Formula; System; Method; Remark; Result
dried amorphous SiO2, with strained, exposed Si and 1.4 free OH per nm²; bis(ethylbenzene)molybdenum adsorbed, 1.45 nm² cell; transition-state theory on rev-vdW-DF2//r²SCAN+rVV10; "not checked against measurements; one patch of a glass that a learned potential made; the slab has a lower form"; "Arrhenius activation energy for molecular desorption (250 °C) 0.79 eV; common logarithm of k_des in s⁻¹ for the molecularly adsorbed species leaving intact at 150 °C 9.5; common logarithm of k_des in s⁻¹ for the molecularly adsorbed species leaving intact at 250 °C 11.3; common logarithm of k_des in s⁻¹ for the molecularly adsorbed species leaving intact at 350 °C 12.5"
bare Cu(111); reaction Mn(EtCp)2 → Mn(EtCp)* + EtCp* (Mn(EtCp)2 = bis(ethylcyclopentadienyl)manganese), 0.88 nm² cell; r²SCAN+rVV10; crowded by its periodic images; "smallest of the 5 scissile manganese–carbon bond distances at the transition state 2.29 Å; longest manganese–carbon distance in the transition state among the 5 such bonds broken in the reaction 2.81 Å; TS imaginary frequency (lower bound) 36 cm⁻¹; zero-point energy correction to the transition-state energy relative to the separated reactants -0.08 eV"
amorphous Si₃N₄ with 4.3×10¹⁴ cm⁻² NH₂ and 4.3×10¹⁴ cm⁻² NH; "bis(ethylcyclopentadienyl)ruthenium adsorbed on a full inhibitor layer of pinacolborane (bound by HBpin + H* → BC6H12O2* + H2; 1.7 per nm²), less one molecule per cell,, at a gas pressure of 10 Pa, in a 1.16 nm² simulation cell"; transition-state theory on optB88-vdW//r²SCAN+rVV10; "not checked against measurements; one patch of a glass that a learned potential made; the slab has a lower form; with estimated vibrations"; log10 of the equilibrium site occupancy (fraction of sites) by the intact molecule at 250 °C, neglecting reactions -0.9
(0001)-oriented wurtzite ZnO with a hydroxyl-terminated surface carrying 5.6 bridged OH groups/nm²; "reaction Ru(EtCp)2 → Ru(EtCp)* + EtCp* (Ru(EtCp)2 = bis(ethylcyclopentadienyl)ruthenium) at a full inhibitor layer of (dimethylamino)trimethylsilane (bound by SiMe3(NMe2) + H* → SiC3H9* + C2H7N; 2.8 per nm²), at a gas pressure of 10 Pa, in a 1.44 nm² simulation cell"; transition-state theory on optB88-vdW//r²SCAN+rVV10; "not checked against measurements; from a constrained structure, not a true saddle; other bonds change too; the final products' energy is unknown; the polar slab has an unscreened field; with estimated vibrations"; "log10 of the site-normalised net rate (s⁻¹) at 150 °C, parallel reactions not considered -63.0; log10 of the site-normalised net rate (s⁻¹) at 250 °C, parallel reactions not considered -51.1; log10 of the site-normalised net rate (s⁻¹) at 350 °C, parallel reactions not considered -43.0"
clean TiN(100) surface; "reaction C4H10N* → C4H9N + H* at a full inhibitor layer of butylamine (bound by BuNH2 → C4H10N* + ½ H2; 5.6 per nm²), 1.78 nm² of surface per supercell"; transition-state theory on r²SCAN+rVV10; this method missed its lab check on layers' densities and losses; "log10 of the site-normalised net rate (s⁻¹) at 150 °C, parallel reactions not considered -8.7; log10 of the site-normalised net rate (s⁻¹) at 250 °C, parallel reactions not considered -3.4; log10 of the site-normalised net rate (s⁻¹) at 350 °C, parallel reactions not considered 0.1; log10 of the site-normalised net rate (s⁻¹) at 450 °C, parallel reactions not considered 2.6"
amorphous Al2O3 with 7.2 OH per nm²; "reaction O-[C4H12NSi]* + HfCl4 → O-HfCl3* + [C4H12NSi]Cl at a full inhibitor layer of bis(dimethylamino)dimethylsilane (bound by SiMe2(NMe2)2 + H* → SiC4H12N* + C2H7N; 1.8 per nm²), 1.11 nm² cell, gas at 10 Pa"; transition-state theory on HSE06-D3(BJ)//r²SCAN+rVV10; "not checked against measurements; an unconfirmed saddle; one patch of a glass that a learned potential made; the separated products may be too high; the slab has a lower form; with estimated vibrations"; log10 of the site-normalised net rate (s⁻¹) at 350 °C, parallel reactions not considered -5.3
amorphous MoO3 with 4.1 OH per nm² (a model of molybdenum's native oxide); "reaction O-H* + HfCl4 → O-HfCl3* + HCl at a full inhibitor layer of bis(dimethylamino)dimethylsilane (bound by SiMe2(NMe2)2 + H* → SiC4H12N* + C2H7N; 2.0 per nm²), less one molecule per cell,, 1.46 nm² cell, gas at 10 Pa"; transition-state theory on HSE06-D3(BJ)//r²SCAN+rVV10; "not checked against measurements; an unconfirmed saddle; one patch of a glass that a learned potential made; with estimated vibrations"; "Arrhenius activation energy for reaction from the adsorbed state (250 °C) 0.61 eV; base-10 logarithm of the unimolecular rate constant from the adsorbed state in s⁻¹ at 250 °C 7.2; log10 of the backward rate constant (s⁻¹) at 250 °C 11.3; log10 of the reaction probability at 250 °C -0.1"
wurtzite CoO(0001) with 5.7 bridging OH per nm² (a model of cobalt's native oxide); "tricarbonyl(trimethylenemethane)ruthenium adsorbed on a full inhibitor layer of butylphosphonic acid (bound by BuPO3H2 → PC4H10O3* + H*; 2.8 per nm²), 1.40 nm² cell"; transition-state theory on r²SCAN+rVV10; "not checked against measurements; with estimated vibrations"; "Arrhenius activation energy for molecular desorption (250 °C) 0.51 eV; log10(A_des / s⁻¹) for molecular desorption at 250 °C 17.6; common logarithm of k_des in s⁻¹ for the molecularly adsorbed species leaving intact at 150 °C 11.5; common logarithm of k_des in s⁻¹ for the molecularly adsorbed species leaving intact at 250 °C 12.7"
bare Ru(0001); "reaction Si(OH)(OtBu)3 → C12H27O4Si* + H* (by O-H scission; Si(OH)(OtBu)3 = tris(tert-butoxy)(hydroxy)silane) at a full inhibitor layer of butanethiol (bound by BuSH → C4H9S* + ½ H2; 5.7 per nm²), less one molecule per cell,, 1.57 nm² cell, gas at 10 Pa"; transition-state theory on r²SCAN+rVV10; "not checked against measurements; a structure isn't fully relaxed; a surface atom is drawn up, over an unknown barrier; from a constrained structure, not a true saddle; the inhibitors move aside, over an unknown barrier; with estimated vibrations"; "Arrhenius activation energy for reaction from the adsorbed state (250 °C) 5.97 eV; log10 of the forward prefactor in s⁻¹ at 250 °C, with the adsorbed state as the initial state 13.5; base-10 logarithm of the unimolecular rate constant from the adsorbed state in s⁻¹ at 250 °C -44.1; log10 of the reaction probability at 250 °C -57.8"
a-HfO₂ (6.7 OH/nm²); "reaction O-H* + HfCp(OMe)3 → O-Hf(C5H5)(OMe)2* + MeOH (HfCp(OMe)3 = (cyclopentadienyl)trimethoxohafnium) at a full inhibitor layer of aniline (bound by aniline + OH* → C6H6N* + H2O; 4.2 per nm²), at a gas pressure of 10 Pa, in a 1.19 nm² simulation cell"; transition-state theory on optB88-vdW//r²SCAN+rVV10; "not checked against measurements; a surface atom is drawn up, over an unknown barrier; an unconfirmed saddle; one patch of a glass that a learned potential made; with estimated vibrations"; "log10 of the site-normalised net rate (s⁻¹) at 150 °C, parallel reactions not considered -21.8; log10 of the site-normalised net rate (s⁻¹) at 250 °C, parallel reactions not considered -19.0; log10 of the site-normalised net rate (s⁻¹) at 350 °C, parallel reactions not considered -17.1"
clean tungsten (110) surface; "reaction [C2H3O2]* + Hf(MeCp)2Me2 → Me* + [C2H3O2]Hf(MeCp)2Me* (Hf(MeCp)2Me2 = dimethylbis(methylcyclopentadienyl)hafnium) at a full inhibitor layer of acetic acid (bound by AcOH → C2H3O2* + ½ H2; 7.4 per nm²), less one molecule per cell,, 1.48 nm² of surface per supercell"; rev-vdW-DF2//r²SCAN+rVV10; "not checked against measurements; from a constrained structure, not a true saddle; its electronic state is in doubt"; ΔE‡ (from the adsorbed state) 4.60 eV
clean molybdenum (110) surface; "H2 adsorbed on a full inhibitor layer of C6H6 (bound by C6H6 → C6H5* + ½ H2; 2.6 per nm²), at a gas pressure of 10 Pa, in a 1.54 nm² simulation cell"; transition-state theory on rev-vdW-DF2//r²SCAN+rVV10; r2SCAN+rVV10 missed its lab check on layers' densities and losses; log10 of the equilibrium site occupancy (fraction of sites) by the intact molecule at 250 °C, neglecting reactions -8.1
pristine cubic TaN(100), distorted; "reaction Hf(OiPr)4 → C12H27HfO4* + H* (by C-H scission, on the surface's metal atoms; Hf(OiPr)4 = tetraisopropoxohafnium), 1.54 nm² of surface per supercell"; RPBE//r²SCAN+rVV10; "not checked against measurements; a structure isn't fully relaxed; its electronic state is in doubt; the ideal slab's distortion is peculiar to this cell"; adsorbed-product state energy with respect to the isolated reactants -0.92 eV
CoSi₂(111) (bare, Si-Co-Si termination); RuO4 adsorbed, 1.10 nm² of surface per supercell; r²SCAN+rVV10; -; "change in the cell's dipole moment on adsorption (positive if its positive end points outward) -0.02 e Å; work function change upon adsorption 0.01 eV; zero-point energy (ZPE) contribution to the adsorption energy 0.05 eV; adsorption entropy from harmonic vibrational frequencies at 250 °C and 1 bar -186 J/(mol K)"
Si(100)-(2×1), with one H on each dimer atom, carrying the product of Si-H* + Ru(C6H6)(chd) → Si-Ru(C6H6)(chd·H)*; reaction Ru(C6H6)(chd·H)* + H2 → Ru(chd·H)(H2)* + C6H6 (with the co-reactant's H-H bond parted), at a gas pressure of 10 Pa, in a 1.18 nm² simulation cell; transition-state theory on rev-vdW-DF2//r²SCAN+rVV10; "not checked against measurements; a higher saddle may lie on the way; a lower path may exist; with estimated vibrations"; "log10 of the site-normalised net rate (s⁻¹) at 150 °C, parallel reactions not considered -6.9; log10 of the site-normalised net rate (s⁻¹) at 250 °C, parallel reactions not considered -4.8; log10 of the site-normalised net rate (s⁻¹) at 350 °C, parallel reactions not considered -3.4; log10 of the site-normalised net rate (s⁻¹) at 450 °C, parallel reactions not considered -2.3"
AlN(0001), with NH2 on three in four of the top Al atoms and NH3 on the rest, carrying the product of N-H* + Ru(EtCp)(dmpd) → N-Ru(EtCp)* + Hdmpd; reaction Ru(EtCp)* + H2 → RuH* + EtCpH, at a gas pressure of 10 Pa, in a 1.00 nm² simulation cell; transition-state theory on HSE06-D3(BJ)//r²SCAN+rVV10; "not checked against measurements; a structure isn't fully relaxed; the polar slab has an unscreened field; the precursor's own reaction is doubtful"; "kB T² d ln k_des/dT for the gaseous product at 250 °C 1.86 eV; lg(k_des/s⁻¹) for gaseous product desorption, T = 250 °C 0.6"
a-Ta₂O₅ (4.7 OH/nm²); (1,3-cyclohexadiene)(p-cymene)ruthenium adsorbed, 1.27 nm² of surface per supercell; ωB97M-V//r²SCAN+rVV10; "not checked against measurements; one patch of a glass that a learned potential made; the slab has a lower form"; molecular adsorption energy (negative if bound) -1.63 eV
Cl-terminated Si₀.₅Ge₀.₅(100)-(2×1) (one Cl per dimer atom); reaction SiH3Cl → SiH3* + Cl* (opening one of the surface's Si-Ge bonds), 1.22 nm² of surface per supercell; r²SCAN+rVV10; one random arrangement of the alloy; "dTS(Si–Ge) of the bond formed in the reaction 2.68 Å; dTS(Cl–Si) of the bond formed in the reaction 2.21 Å; dTS(Si–Cl) of the bond cleaved in the reaction 2.33 Å; dTS(Ge–Si) of the bond cleaved in the reaction 3.41 Å; TS imaginary frequency (lower bound) 161 cm⁻¹"